First-principles data

Compound & Space group & System & Theory & Density of states within about 0.2 eV of the Fermi level [states/eV per atom] & Mean Fermi velocity [10⁵ m/s] & Spin polarisation near the Fermi level [%] & Largest spin moment on one atom [μB] \\
\hline
Mn-Fe-Co-Ni compound MnFeCoNi & No. 160 & +1.5% isotropic strain within the (0001) plane & r²SCAN & 0.807 & 2.913 & -53.71 & 3.090 \\